Calculated properties

HISS gives a (10-10) slab of Pt-Pd-Zn compound Pt3Pd2Zn4 in P-3m1, No. 164 (11.1 Å film) a density of states N(E) averaged over approximately E_F ± 0.2 eV of 0.276 states/eV per atom.
mTASK gives the Fe-Cu-Al compound FeCu2Al4 in I4/mmm, No. 139 a density of states N(E) averaged over approximately E_F ± 0.2 eV of 0.418 states/eV per atom.
GGA-PBEsol gives a (101) film of TaCu (about 10 Å thick ({221} on the underlying cubic axes), with Al for the outermost Cu) a density of states N(E) averaged over approximately E_F ± 0.2 eV of 0.835 states/eV per atom.
r²SCAN predicts that a (0001) slab of Ta-Zn compound TaZn3 in P63/mmc, No. 194 (20.0 Å film) (remark: doubtful) has a density of states N(E) averaged over approximately E_F ± 0.2 eV of 0.459 states/eV per atom.
r²SCAN gives a (110) slab of Y-Ag-Al compound YAg2Al in Fm-3m, No. 225 (11.9 Å film) a density of states N(E) averaged over approximately E_F ± 0.2 eV of 0.483 states/eV per atom.
r²SCAN predicts that LaNiSnSi (lanthanum nickel tin silicide) in Cmcm, No. 63 has a density of states N(E) averaged over approximately E_F ± 0.2 eV of 0.398 states/eV per atom.
r²SCAN+SOC predicts that a (010) slab of MgPt2Si2 (magnesium platinum silicide) in C2/m, No. 12 (13.7 Å film) has a density of states N(E) averaged over approximately E_F ± 0.2 eV of 0.318 states/eV per atom.
LDA predicts that a (110) slab of Mn2AlSi (manganese aluminum silicide) in P4/mmm, No. 123 (4.1 Å film) has a density of states N(E) averaged over approximately E_F ± 0.2 eV of 0.765 states/eV per atom, a spin polarization near the Fermi level of -51.63 % and a maximum local spin moment of 3.021 μB.